First-principles data

Task: estimate the PBEsol result for SnZnGe2O6 (R3) (R3 order with 42% unlike pairs).
Answer: energy relative to the R3 ordering with 100% unlike pairs -175.2 meV/atom

Task: estimate the SevenNet-l3i5 (machine-learned potential) result for ZnAl2SnO6 (R3) (R3 order with 23% unlike pairs).
Answer: energy relative to the R3 ordering with 100% unlike pairs 28.20 meV/atom